Simulation summary

SrPd2GaSn [P4/nmm, No. 129] by r2SCAN => volume 22 Å³/atom